Calculated properties

Formula; Symmetry; System; experiment; Functional; Remark; Result
germanium (Ge); -; Ag_Ge, lowest-energy structure taken separately for each charge; Ge (Fd-3m): defect level above the valence band 0.035 eV (for Ag, donor, +/0, substitutional, DLTS); HSE06; "the spin is unsure; one charge would lose its carrier to a band"; "transition level above valence band (+1/0) -0.02 eV; pressure coefficient of the transition level's height above the valence band (+1/0) 7 meV/GPa; pressure coefficient of the transition level's depth below the conduction band (+1/0) 44 meV/GPa"
4H-silicon carbide; -; Cl_C–V_Si, hexagonal C site plus cubic (k) Si site, M(q = +1) = 2 μ_B, M(q = 0) = 1 μ_B; -; r2SCAN; "the spin is unsure; this method missed its lab check"; "transition level above valence band (+1/0) 1.15 eV; transition level below conduction band (+1/0) 1.46 eV"
beta-gallium(III) oxide; -; Be_Ga–S_O, lowest-energy structure taken separately for each charge; -; DD-r²SCAN; not checked against measurements; "transition level above valence band (+1/-1) 2.74 eV; pressure coefficient of the transition level's height above the valence band (+1/-1) 4 meV/GPa; pressure coefficient of the transition level's depth below the conduction band (+1/-1) 40 meV/GPa"
theta-aluminum oxide; -; Ga_Al–Hf_Al, lowest-energy structure taken separately for each charge; -; DD-r²SCAN; "its two charges lie on unlike sites or axes; not checked against measurements"; "transition level above valence band (+1/-1) 6.69 eV; pressure coefficient of the transition level's height above the valence band (+1/-1) 0 meV/GPa; pressure coefficient of the transition level's depth below the conduction band (+1/-1) 45 meV/GPa"
baddeleyite-type hafnia; -; N_O–V_O, on O bonded to 4 Hf at 2.20 Å on average and O bonded to 3 Hf at 2.08 Å on average, magnetization 1 μB per cell at charge +2 and 0 μB per cell at charge +1, not the lowest-energy form at charge +2; -; DD-r²SCAN; one charge is never the lowest (negative U); "transition level above valence band (+2/+1) 1.32 eV; transition level below conduction band (+2/+1) 5.26 eV"
gallium arsenide (GaAs); -; Be_Ga–V_As, net spin moment: 1 μB for charge -1, 0 μB for charge -2; -; r2SCAN; "one charge is never the lowest (negative U); the pair isn't bound at some charges; this method missed its lab check"; "transition level above valence band (-1/-2) 0.86 eV; transition level below conduction band (-1/-2) 0.10 eV"
β-silicon nitride; -; C_N–V_N, on N bonded to 3 Si at 1.73 Å on average and N bonded to 3 Si at 1.74 Å on average, magnetization 0 μB per cell at charge +2 and 1 μB per cell at charge +1, not the lowest-energy form at charge +1; -; HSE06; one charge is never the lowest (negative U); "transition level above valence band (+2/+1) 1.46 eV; transition level below conduction band (+2/+1) 4.31 eV"
free-standing 2H-WSe2 monolayer with an adsorbed Cs atom; -; -; -; HSE06; "a shallow level, mostly set by the cell's size; depends on the cell's size; such values missed their lab check"; "transition level above valence band (+1/0) 1.66 eV; transition level below conduction band (+1/0) 0.41 eV; transition level relative to the vacuum level (+1/0) -3.81 eV"
triclinic ordered GeSe0.25S0.75; P-1; Mg_i, ordered phase of the alloy; -; DD-RSH-CAM; "a lower state may be missing; the guest may have taken a host atom's site; this method missed its lab check"; "transition level above valence band (+2/0) 0.75 eV; transition level below conduction band (+2/0) 0.82 eV"
alpha-quartz SiO2; P3221; Mg on Si's site next to a vacancy of O, net spin 1 μB at charge +1 and 0 μB at charge 0; -; HSE06; -; "transition level above valence band (+1/0) 1.33 eV; transition level below conduction band (+1/0) 6.49 eV"
A-type lanthana; -; In_La; -; DD-RSH-CAM; "r2SCAN misplaces the host's 4f levels; the host's gap may be too wide"; "transition level above valence band (0/-2) 4.30 eV; transition level below conduction band (0/-2) 1.93 eV"
normal spinel magnesium aluminate; -; Pt_Mg; -; HSE06; "spin-orbit coupling matters here, and is left out; less sure for a partly filled d or f shell; the host's gap may be too narrow"; "transition level above valence band (0/-1) 4.41 eV; transition level below conduction band (0/-1) 2.77 eV; transition level above valence band (-1/-2) 4.93 eV; transition level below conduction band (-1/-2) 2.25 eV"
rhombohedral yttrium oxyfluoride; -; Pd_i; -; r²SCAN with HSE06 band edges; "a lower state may be missing; less sure for a partly filled d or f shell; an unsure finite-size correction; the carriers may be the host's own; a charge may not be stable; the host's gap may be too narrow"; "transition level above valence band (+4/+3) 1.01 eV; transition level below conduction band (+4/+3) 5.62 eV"
aluminum nitride (AlN); -; vanadium incorporated on the Al sublattice, net spin moment: 0 μB for charge +2, 1 μB for charge +1; -; r2SCAN; this method missed its lab check; "transition level above valence band (+2/+1) 1.17 eV; transition level below conduction band (+2/+1) 3.74 eV"
rhombohedral LAO; R-3c; Li_Al; -; r²SCAN with HSE06 band edges + a polaron self-interaction correction; "r2SCAN misplaces the host's 4f levels; a charge may not be stable; the host's gap may be too narrow; the carriers probably lie mostly on the host's atoms"; "transition level above valence band (-1/-2) 0.89 eV; transition level below conduction band (-1/-2) 4.43 eV"
one extra Sn atom in amorphous SiC:H containing 42% H; -; ensemble mean over amorphous models, lowest-energy site in each; -; r²SCAN+rVV10 on r²SCAN geometries; "not checked against measurements; the glass is a bond-switching model"; transition level above valence band (+1/0) 0.24 eV
ordered Hf0.5Zr0.5O2; P21; Rh_Zr, ordered phase of the alloy; -; HSE06; "less sure for a partly filled d or f shell; the host's gap may be too narrow"; "transition level above valence band (+1/0) 1.12 eV; transition level below conduction band (+1/0) 4.62 eV; transition level above valence band (0/-1) 1.91 eV; transition level below conduction band (0/-1) 3.83 eV; transition level above valence band (-1/-2) 3.60 eV; transition level below conduction band (-1/-2) 2.13 eV"
cubic zinc sulphide; -; Ta_Zn; -; G0W0@r²SCAN + r²SCAN relaxation energies; "spin-orbit coupling matters here, and is left out; less sure for a partly filled d or f shell; an unsure finite-size correction; the host's gap may be too narrow; not converged with the cell's size; not checked against measurements"; transition level above valence band (+3/+2) 1.02 eV
rutile TiO2; P42/mnm; Ga on Ti's site, net spin 1 μB at charge 0 and 0 μB at charge -1; -; HSE06; "depends on the cell's size; the host itself traps this carrier about as well"; "transition level above valence band (0/-1) 0.32 eV; transition level below conduction band (0/-1) 3.10 eV"
diamond cubic Si; Fd-3m; interstitial F next to interstitial O, net spin 0 μB at charge +1 and 1 μB at charge 0; -; HISS; "one charge is never the lowest (negative U); this method missed its lab check"; "transition level above valence band (+1/0) 1.33 eV; transition level below conduction band (+1/0) 0.09 eV"
isolated Rh atom dissolved in bond-switching-generated amorphous SiO2 of standard density; -; ensemble mean over amorphous models, lowest-energy site in each; -; PBEsol on r²SCAN geometries; "not checked against measurements; the glass is a bond-switching model"; "transition level above valence band (+2/+1) 1.13 eV; transition level above valence band (+1/0) 2.35 eV; transition level above valence band (0/-1) 3.86 eV"
added Ir atom in a-Y2O3; -; ensemble mean over amorphous models, lowest-energy site in each; -; HSE06 on r²SCAN geometries; "not checked against measurements; a learned potential made the glass"; "transition level above valence band (+3/+2) 1.85 eV; transition level above valence band (+2/+1) 2.52 eV; transition level above valence band (+1/-1) 3.66 eV"
zinc oxide (ZnO); -; Ag_Zn–N_O, lowest-energy structure taken separately for each charge; -; HSE06; "its two charges lie on unlike sites or axes; not checked against measurements"; "transition level above valence band (+2/0) 1.03 eV; pressure coefficient of the transition level's height above the valence band (+2/0) -54 meV/GPa; pressure coefficient of the transition level's depth below the conduction band (+2/0) 71 meV/GPa"
gallium nitride (GaN); -; Sc_Ga–N_i, lowest-energy structure taken separately for each charge; -; r2SCAN; not checked against measurements; "transition level above valence band (+1/0) 0.87 eV; pressure coefficient of the transition level's height above the valence band (+1/0) -10 meV/GPa; pressure coefficient of the transition level's depth below the conduction band (+1/0) 45 meV/GPa"
cubic diamond (carbon); -; Sn_C–C_i, lowest-energy structure taken separately for each charge; -; r2SCAN; "depends on the cell's size; the spin is unsure"; "transition level above valence band (+1/0) 0.68 eV; pressure coefficient of the transition level's height above the valence band (+1/0) 3 meV/GPa; pressure coefficient of the transition level's depth below the conduction band (+1/0) 2 meV/GPa"
cubic boron arsenide; F-43m; As_B–As_B, lowest-energy structure taken separately for each charge; -; HSE06; "the spin is unsure; the pair may not be bound; not checked against measurements"; "transition level above valence band (+2/+1) 0.76 eV; pressure coefficient of the transition level's height above the valence band (+2/+1) -8 meV/GPa; pressure coefficient of the transition level's depth below the conduction band (+2/+1) 2 meV/GPa"
gallium antimonide (GaSb); -; Li_i; -; DD-RSH-CAM + a hydrogenic model with r²SCAN's band mass; "an unsure finite-size correction; a lower state may be missing; spin-orbit coupling matters here, and is left out; this method missed its lab check"; "transition level above valence band (+1/0) 1.01 eV; transition level below conduction band (+1/0) 0.00 eV"
substitutional F on the Te site in freestanding GaTe monolayer; -; -; -; rev-vdW-DF2; "its spin or shape changed in this method; such values missed their lab check"; "transition level above valence band (0/-1) 1.01 eV; transition level below conduction band (0/-1) 0.44 eV; transition level relative to the vacuum level (0/-1) -4.49 eV"
Zn4SeS3; P-43m; Rh on Zn's site, an ordered alloy; -; HSE06; "less sure for a partly filled d or f shell; the host's gap may be too narrow"; "transition level above valence band (+1/0) 0.49 eV; transition level below conduction band (+1/0) 2.55 eV; transition level above valence band (0/-1) 2.14 eV; transition level below conduction band (0/-1) 0.89 eV"
orthorhombic silicon carbodiimide nitride (Si2CN4); Aea2; Sn_C; -; G0W0@r²SCAN + r²SCAN relaxation energies; "the host's gap may be too narrow; not converged with the cell's size; not checked against measurements"; "transition level above valence band (0/-1) 3.26 eV; transition level above valence band (-1/-2) 4.09 eV"
monoclinic zirconium dioxide; -; vanadium incorporated on the Zr sublattice, net spin moment: 2 μB for charge -1, 3 μB for charge -2; -; DD-r²SCAN; -; "transition level above valence band (-1/-2) 4.76 eV; transition level below conduction band (-1/-2) 1.25 eV"
CaF2; Fm-3m; La on Ca's site next to a vacancy of F, in its lowest form at each charge; -; DD-r²SCAN; not checked against measurements; "transition level above valence band (+1/0) 10.19 eV; pressure coefficient of the transition level's height above the valence band (+1/0) 20 meV/GPa; pressure coefficient of the transition level's depth below the conduction band (+1/0) 51 meV/GPa"